Calculated properties

1. monoclinic HfO2 (P21/c), Sc on Hf's site next to interstitial H, in its lowest form at each charge: HSE06 (remark: not checked against measurements) relaxation volume (charge +1, Fermi level at the valence band top) 1.2 Å³, relaxation volume (charge +1, Fermi level at the conduction band bottom) 1.3 Å³
2. 4H-carborundum (No. 186), O dopant on a C site adjacent to a Sc dopant on a Si site (O_C–Sc_Si), most favourable atomic arrangement for each defect charge: r2SCAN (remark: not checked against measurements) relaxation volume (charge 0) 9.9 Å³, slope of the formation energy with tensile biaxial strain in the (001) plane (charge 0) -296 meV/%, slope of the formation energy with tensile strain under uniaxial stress along [100] (charge 0, minimum over orientations) -180 meV/%, slope of the formation energy with tensile strain under uniaxial stress along [100] (charge 0, maximum over orientations) -66 meV/%
3. α-Al2O3 (R-3c), Si on Al's site next to Zn on Al's site, in its lowest form at each charge: r2SCAN (remark: not checked against measurements) relaxation volume (charge 0) 1.9 Å³, slope of the formation energy with tensile biaxial strain in the (001) plane (charge 0) -51 meV/%, slope of the formation energy with tensile strain under uniaxial stress along [100] (charge 0) -18 meV/%